Calculated properties

Formula, Space group, Method, Distance to the next valence band [eV]
Ag2 Bi1 Ga1 S4, Pmn21, r2SCAN meta-GGA, 0.00
HgCd2Te3, Cc, r²SCAN+rVV10, 0.00
C10H15Cl2N3Zn, P-1, r²SCAN+rVV10, 0.00
C12H16N6O2, C2/c, r²SCAN+rVV10, 0.00
K10 Si12 Sr1, I-43m, r2SCAN meta-GGA, 0.00
P4 Si1 Sr4, P42/nmc, r²SCAN+rVV10, 0.00
I8 K6 Pb1, Fm-3m, r²SCAN+rVV10, 0.42
CaMgGeO4 olivine, -, r2SCAN meta-GGA, 0.00
Co1 K3 N6 O12, Fm-3, r²SCAN+U, 0.00
Bi2 La2 O7, P21, r2SCAN meta-GGA, 0.20
F3 Sb1, C2/m, r²SCAN+rVV10, 0.35
Ba1 H9 Tc1, P63/mmc, r2SCAN meta-GGA, 0.00
As1 Cl1 F3 Tl1, P-1, r2SCAN meta-GGA, 0.05
Ca10(AsO4)6Se, P-3, r2SCAN meta-GGA, 0.00
Ag2 In1 S4 Y1, Imma, r2SCAN meta-GGA, 0.08
Cl1 La1 Mo1 O4, P21/c, r2SCAN meta-GGA, 0.02